Computed values

1. amorphous In-Zn oxide (In:Zn = 1:3), O atom (neighbours Zn at 1.95 Å (which has 4 O), Zn at 2.12 Å (4 O), In at 2.19 Å (5 O), In at 2.35 Å (6 O); 2.2 Å from the defect) at an O vacancy (charge +2; the missing O was bonded to 1 In and 4 Zn; nearest metals Zn at 2.0 Å, Zn at 2.1 Å, Zn at 2.3 Å, In at 2.4 Å and Zn at 3.0 Å), 1 eV broadening, energy scale calibrated to ZnO's measured peak: r2SCAN with half a core hole (remark: not checked against measurements; a learned potential made the glass; includes a lasting rearrangement of the glass) maximum cross-section σ_max of the 1st of 2 O K-edge absorption peaks 1.29 Mb, O K-edge absorption cross section at the 2nd of 2 peaks 1.00 Mb
2. a-InGaZnO (In:Ga:Zn = 5:1:3), O atom (neighbours Ga at 1.97 Å (which has 5 O), Zn at 2.04 Å (4 O), In at 2.09 Å (5 O), In at 2.33 Å (7 O)), sample 5, generated by quenching, no defect introduced, smeared by 1 eV, energy axis anchored to the peak position measured for ZnO: r2SCAN with a full core hole (remark: not checked against measurements; a learned potential made the glass) maximum cross-section σ_max of the 1st of 2 O K-edge absorption peaks 0.97 Mb, O K-edge absorption cross section at the 2nd of 2 peaks 0.77 Mb
3. amorphous Ga-Zn oxide (Ga:Zn = 1:2), O atom (neighbours Ga at 1.80 Å (which has 4 O), Zn at 1.91 Å (4 O), Zn at 1.92 Å (4 O)), defect-free, quenched sample 5, 1 eV broadening, energy scale calibrated to ZnO's measured peak: LAK with a full core hole on r2SCAN geometries (remark: not checked against measurements; a learned potential made the glass) maximum cross-section σ_max of the 1st of 2 O K-edge absorption peaks 0.74 Mb, O K-edge absorption cross section at the 2nd of 2 peaks 0.91 Mb
4. a-In-Zn-O (cation ratio In:Zn = 2:1), O atom (neighbours Zn at 1.88 Å (which has 5 O), Zn at 1.90 Å (4 O), In at 2.05 Å (5 O)), sample 8, generated by quenching, no defect introduced, smeared by 1 eV, energy axis anchored to the peak position measured for ZnO: LAK with a full core hole on r2SCAN geometries (remark: not checked against measurements; a learned potential made the glass) maximum cross-section σ_max of the 1st of 5 O K-edge absorption peaks 0.65 Mb, O K-edge absorption cross section at the 2nd of 5 peaks 0.87 Mb, maximum cross-section of the 3rd of 5 peaks in the O K-edge absorption spectrum 0.61 Mb, O K-edge NEXAFS peak height (absolute cross section, 4th of 5 peaks) 0.37 Mb, O K-edge NEXAFS peak height (absolute cross section, 5th of 5 peaks) 0.38 Mb